First-principles data

| Formula | System | Method | Remark | Residual resistivity [μΩ cm] |
|---|---|---|---|---|
| amorphous Ru45Si30O25 | melt-quenched, atoms at rest | r2SCAN + Kubo-Greenwood on PBEsol geometries | this method missed its lab check on glasses; the true value may be far higher, owing to localization; its elements have begun to separate, so it may depend on the cell's size; a learned potential made the glass | 345 |